Simulation summary

When the initial uptake of (2,4-dimethylpentadienyl)(ethylcyclopentadienyl)ruthenium after the inhibitor butanal (100 Pa; a layer with a one-molecule gap in each cell wherever it stays) on bare Ru(0001) versus amorphous SiO2 with 4.1 OH per nm² (precursor at 10 Pa) is calculated with transition-state theory on optB88-vdW//r²SCAN+rVV10 (no better than guessing on published processes) (remark: r2SCAN+rVV10 missed its lab check on sticking probabilities; first steps on ideal surfaces, not a film's selectivity; one patch of a glass that a learned potential made; the limits are for a further step that takes 1 s or no time; the slab has a lower form; this approach missed its lab check on selectivity; uptake on Ru(0001) may be too high; uptake on SiO2 is rough), the lower bound on log10(r_uptake on Ru(0001) / r_uptake on SiO2) at 150 °C is -1.0 and the upper limit of the log10 uptake-rate ratio Ru(0001)/SiO2 at 150 °C is 3.2.